Al4C5W in R-3m, no. 166 by MACE-MPA-0 (machine-learned potential) -> formation energy 0.3 eV/atom
Bi2VO5 in Cmc21 by PBE+U -> volume 16 Å³/atom
AuCoSn8 in C222, no. 21, -3% uniaxial strain parallel to [100] by WC -> density of states within about 0.2 eV of the Fermi level 0.406 states/eV per atom
GaAl2PAs2 in P3m1, at 1.5 GPa by DFT (PBEsol) (remark: without LO-TO splitting) -> highest zone-center phonon 421 cm-1
GeNi4Si3 in R3, no. 146, -1% (11-20) biaxial strain by DFT (PBEsol) -> volume 11 Å³/atom
Al4NiPt3 in R3, no. 146, +1.5% uniaxial strain parallel to [11-20] by DFT (PBE) -> energy relative to the unstrained cell 1.854 meV/atom, uniaxial stress, positive in tension 2.811 GPa
O6Pb2TiZr in I4mm, no. 107 by DFT (PBE) -> volume 14 Å³/atom
ScTaB2 in Pmn21, +1.5% biaxial strain in the (010) plane by DFT-LDA -> density of states within about 0.2 eV of the Fermi level 0.532 states/eV per atom
S6Sn2Ti in P-3m1, no. 164, +2.4% (0001) biaxial strain, out-of-plane dimension fixed by PBE+D3(BJ) (remark: doubtful) -> hole mass (harmonic mean over directions) 0.957 m_e
Ge2NiSi2Ti in C2, no. 5, under an applied pressure of 20 GPa by r2SCAN meta-GGA -> density of states within about 0.2 eV of the Fermi level 0.502 states/eV per atom
Ge2SbV in P3m1, no. 156 by r²SCAN+rVV10 (remark: doubtful: it includes the strain energy of another functional's geometry) -> formation energy 0.3 eV/atom
TaNbCo4 in P-6m2, +2.4% biaxial strain in the (0001) plane by SevenNet-0 (machine-learned potential) -> volume 13 Å³/atom